| formula | case | method | remark | result |
|---|---|---|---|---|
| wurtzite Al₀.₆₇Sc₀.₃₃N(0001) film sandwiched between two Al(111) electrodes under short-circuit boundary conditions | 8 cation planes thick, ordered alloy with zigzag chains of the rarer cation, fcc Al strained to fit the film, abrupt single-domain model, polarized from bottom to top, with one N vacancy in the layer of cation plane 7 from the bottom, one per 55 Å², neutral cell, planes counted from the interface that the polarization points away from | r²SCAN+rVV10 | not checked against measurements; an electrode reconstructed | DOS at the Fermi level in cation layer 7 0.011 per eV per cation; DOS at the Fermi level in cation layer 8 0.064 per eV per cation |
| RuAl(110)/FE-Hf₀.₅Zr₀.₅O₂(001) (Pca2_1)/RuAl(110) junction at zero bias (short circuit) | 8 cation planes thick, ordered alloy, CsCl-type RuAl strained to fit the film, abrupt single-domain model, polarization counted from cubic fluorite, with 1/2 O added for each outermost cation at its top interface, polarized away from the top interface, planes counted from the interface that the polarization points away from | r²SCAN+rVV10 | not checked against measurements | DOS at the Fermi level in cation layer 7 0.0050 per eV per cation; DOS at the Fermi level in cation layer 8 0.098 per eV per cation |
| short-circuited TiN(111)/Hf₀.₅Zr₀.₅O₂(001)/TiN(111) capacitor with a polar Pca2_1 film and Ti-terminated electrodes | 8 cation planes thick, ordered alloy, rock-salt TiN strained to fit the film, abrupt single-domain model, polarization counted from cubic fluorite, with Y in place of all the outermost cations and 1/2 O removed for each outermost cation at its top interface, polarized away from the top interface, planes counted from the interface that the polarization points away from | r²SCAN+rVV10 | not checked against measurements; the film became distorted at an interface | DOS at the Fermi level in cation layer 7 0.042 per eV per cation; DOS at the Fermi level in cation layer 8 0.31 per eV per cation |
| metal–ferroelectric–metal stack (P4mm PbTiO₃ (001) film, IrO₂ (110) electrodes with O termination, short-circuited) | 11 cation planes thick, ending in TiO2, rutile IrO2 strained to fit the film, abrupt single-domain model, planes counted from the interface that the polarization points away from | r²SCAN+rVV10 | not checked against measurements; an electrode reconstructed | DOS at the Fermi level in cation layer 7 1.1e-05 per eV per cation; DOS at the Fermi level in cation layer 8 3.2e-05 per eV per cation; DOS at the Fermi level in cation layer 9 0.00027 per eV per cation; DOS at the Fermi level in cation layer 10 0.014 per eV per cation; DOS at the Fermi level in cation layer 11 0.047 per eV per cation |